- Ba1 F7 Ta1 (P2_1/m), holes in the valence band: HSE06 + spin-orbit coupling (remark: The holes are so heavy that they may hop rather than move in bands, which the calculation assumes) maximum S²σ/τ at 300 K 11 ×10¹⁰ W/(m K² s), maximum S²σ/τ at 600 K 12 ×10¹⁰ W/(m K² s), maximum S²σ/τ at 900 K 10 ×10¹⁰ W/(m K² s)
- Pt1 S4 Sn1 (P2/m), electron carriers: r²SCAN + spin-orbit coupling (remark: The undoped crystal's own electrons and holes change the coefficient by 10 μV/K or more up to 10¹⁸ per cm³ at 900 K, and the second set's often at heavier doping and lower temperature too. Those values hang on the gap, and on giving electrons and holes the same relaxation time. r2SCAN usually makes a gap too narrow. HSE06 gives these bands a gap of 1.82 eV) maximum S²σ/τ at 300 K 20 ×10¹⁰ W/(m K² s), maximum S²σ/τ at 600 K 51 ×10¹⁰ W/(m K² s), maximum S²σ/τ at 900 K 74 ×10¹⁰ W/(m K² s)
- monoclinic GeAs, holes in the valence band: r²SCAN + spin-orbit coupling (remark: The undoped crystal's own electrons and holes change the coefficient by 10 μV/K or more up to 10¹⁹ per cm³ at 900 K, and the second set's often at heavier doping and lower temperature too. Those values hang on the gap, and on giving electrons and holes the same relaxation time. r2SCAN usually makes a gap too narrow. HSE06 gives these bands a gap of 0.93 eV) maximum S²σ/τ at 300 K 8.7 ×10¹⁰ W/(m K² s), maximum S²σ/τ at 600 K 17 ×10¹⁰ W/(m K² s), maximum S²σ/τ at 900 K 25 ×10¹⁰ W/(m K² s)
- CuAu-type InGaP2, holes in the valence band: r²SCAN + spin-orbit coupling largest ratio of power factor to scattering time at 300 K with a thermopower of at least 100 μV/K in magnitude 9.4 ×10¹⁰ W/(m K² s), largest ratio of power factor to scattering time at 600 K with a thermopower of at least 100 μV/K in magnitude 38 ×10¹⁰ W/(m K² s)